We ran r²SCAN on an O atom (bonded to 2 Ga and 2 Zn; 3.15 Å from the defect) at an O vacancy (charge +2; the missing O was bonded to 1 In and 2 Ga; nearest metals Ga at 2.2 Å, In at 2.3 Å, Ga at 2.4 Å, Ga at 3.4 Å and Zn at 3.5 Å) in a-InGaZnO (In:Ga:Zn = 2:3:1) (remark: such values missed their lab check; a learned potential made the glass) and found that its quadrupole coupling C_Q of ¹⁷O is 2.36 MHz and its field-gradient asymmetry η is 0.77. We ran B2GP-PLYP-D3(BJ)//ωB97X-D3(BJ) on the gas-phase dissociation Si(OH)2(OEt)2 → Si(OH)2(OEt) + OEt (remark: not checked against measurements; a structure keeps a stray imaginary mode) and found that its bond dissociation energy at 0 K is 5.28 eV. When a C atom (bonded to 2 O and C) of intact adsorbed acetic acid on dried a-SiO2 slab with a free OH coverage of 1.4 nm⁻² and strained Si exposed at the surface (adsorbate coverage of 0.69 per nm²) is calculated with PBEsol ΔSCF on r2SCAN+rVV10 geometries (remark: its lab check passed, but had no case like this; one small patch, and a learned potential made the glass; the surface is metastable, as it has a lower form; at best metastable, as a reacted form is lower; less sure, as electrons probably drifted into a level that the hole pulls down), the core-level C 1s binding energy (from the vacuum level of the adsorbate-free surface, calibrated to one measured line) is 296.06 eV. We ran scalar-relativistic CCSD(T) on the isolated neutral Sc–Sn diatomic system (lowest state found, E(AB) − E(A) − E(B)) (remark: not checked against measurements) and found that its interaction energy (0.7 Å apart) is 598.8 eV, its interaction energy (0.8 Å apart) is 368.8 eV, its interaction energy (0.9 Å apart) is 239.2 eV, its interaction energy (1 Å apart) is 160.7 eV, its interaction energy (1.1 Å apart) is 109.7 eV and its interaction energy (1.2 Å apart) is 75.00 eV.